Calculated properties

| Formula | Symmetry | System | Functional | Result |
|---|---|---|---|---|
| ScPd5Sb | P4/mmm | - | r²SCAN | bulk modulus 148 GPa |
| MgPdAl | Pnma | - | r²SCAN | calculated band gap E_g 0.00 eV |
| CuGePS | R3m | - | HSE | mean atomic volume 18.9 A^3/atom |
| BaZnO2 | P3121 | start: r²SCAN | GW (G0W0 from r2SCAN) | calculated band gap E_g 4.43 eV |